Computed values

(100) cleavage through a layer of substitutional Nb on Mo sites in Mo (molybdenum) [Im-3m] (2.52 Nb per nm² or 1 per 4 primitive cells of the plane, neutral cell, cut between atomic planes 1.58 Å apart, with Nb in the crystal before cleaving) was studied in r2SCAN (remark: may be of another magnetic state; r2SCAN probably overstates the clean faces' magnetism), where its q_Bader(Nb) equals 0.66 e, its d_min(Nb-Mo) equals 2.747 Å and its sheet-normal dilatation equals 0.03 Å.
Within r2SCAN, Nb migration by the interstitial mechanism in Ni2Si [Pnma] (axes b < a < c) is found to have a Bader atomic charge of niobium in the transition-state configuration of 1.03 e, a magnetic moment of Nb at the transition state of 0 μ_B, a relaxation volume at the saddle point of 30.0 Å3, a shortest Nb–Ni separation in the transition-state geometry of 2.31 Å and a shortest Nb–Si separation in the transition-state geometry of 2.41 Å.
Within r2SCAN, Nb hopping between interstitial positions in ZrN (zirconium(III) nitride) [Fm-3m] is found to have a net atomic charge of Nb from Bader analysis, lowest-energy state of 0.72 e, a magnetic moment of Nb in the lowest-energy state of 0 μ_B, a ΔV_rel (ground state) of 26.6 Å3, a shortest Nb–N interatomic distance in the most stable configuration of 2.06 Å and a shortest Nb–Zr interatomic distance in the most stable configuration of 2.22 Å.
Within r2SCAN, vacancy-mediated Nb diffusion in Pd₂Si (dipalladium silicide) [P-62m] (on Pd's site, paired with a vacancy of Pd) is found to have a net atomic charge of Nb from Bader analysis, lowest-energy state of 1.23 e, a magnetic moment of Nb in the lowest-energy state of 0 μ_B, a ΔV_rel (ground state) of -2.7 Å3, a shortest Nb–Si interatomic distance in the most stable configuration of 2.62 Å and a shortest Nb–Pd interatomic distance in the most stable configuration of 2.78 Å.
Nb migration by the vacancy mechanism in AuAl2 [Fm-3m] (on Al's site, paired with a vacancy of Al) was studied in r2SCAN, where its net atomic charge of Nb from Bader analysis, lowest-energy state equals 0.58 e, its magnetic moment of Nb in the lowest-energy state equals 0 μ_B, its ΔV_rel (ground state) equals 1.7 Å3, its shortest Nb–Al interatomic distance in the most stable configuration equals 2.71 Å and its shortest Nb–Au interatomic distance in the most stable configuration equals 2.99 Å.
Vacancy-mediated Nb diffusion in TiSi (titanium monosilicide) [Pnma] (on Ti's site, paired with a vacancy of Ti, axes b < c < a) was studied in r2SCAN, where its net atomic charge of Nb from Bader analysis, lowest-energy state equals 0.86 e, its magnetic moment of Nb in the lowest-energy state equals 0 μ_B, its ΔV_rel (ground state) equals -1.2 Å3, its shortest Nb–Si interatomic distance in the most stable configuration equals 2.58 Å and its shortest Nb–Ti interatomic distance in the most stable configuration equals 3.21 Å.
an extra Nb atom in amorphous Ir45Ta55 (relaxed from the largest voids, mean over sites) was studied in r2SCAN (remark: a learned potential made the glass), where its Nb Bader charge in the transition state for the lowest-barrier migration hop equals 0.74 e, its volume of the Bader basin of Nb at the easiest hop's saddle equals 14.9 Å3, its magnetic moment of Nb at the saddle point of the jump with the lowest migration barrier equals 0 μ_B and its nearest-neighbor distance of Nb at the saddle point of the lowest-barrier hop equals 2.54 Å.
one Nb atom on free-standing monolayer 1T-ZrS2 with two S vacancies, one in each face and as close as they can be (where it lands) was studied in r2SCAN+rVV10, where its net atomic charge of Nb from Bader analysis equals 0.81 e, its Hirshfeld magnetic moment of Nb equals 0.10 μ_B, its net magnetic moment (spin) equals 1 μ_B, its d_min(Nb–S) equals 2.35 Å and its d_min(Nb–Zr) equals 2.92 Å.
Within r2SCAN, Nb_Hf in HfN (hafnium(III) nitride) [Fm-3m] is found to have a q_Bader(Nb) of 1.41 e, a local magnetic moment on Nb of 0 μ_B, a defect relaxation volume of -1.2 Å3 and a d_min(Nb-N) of 2.31 Å.